Calculated properties

NiBNP (space group #187), biaxial ε∥ = +1.2%, (0001) plane; DFT-LDA (remark: doubtful); mean Fermi velocity 2.837 10⁵ m/s
GaAlNSb (space group #160), pressure: 4 GPa; LAK (remark: doubtful); mean Fermi velocity 9.871 10⁵ m/s